TiTaSi2 (Pmm2) / DFT-PBE / near-Fermi-level density of states (DOS, window half-width ≈ 0.2 eV) 0.550 states/eV per atom
W3Ag (P2/m), at 2.5 GPa / WC / near-Fermi-level density of states (DOS, window half-width ≈ 0.2 eV) 0.652 states/eV per atom